[r2SCAN+rVV10] adsorbed Al monomer on compressively strained Cu(100) (3%, biaxial): d_TS(ad–Cu), shortest, lowest-barrier hop = 2.33 Å, h_TS of the easiest hop (zero at the clean surface's outermost atom) = 1.92 Å, Bader charge at the transition state for the most favourable hop = 0.82 e, magnitude of the adatom's Hirshfeld magnetic moment (spin only) at the easiest hop's transition state = 0.00 μ_B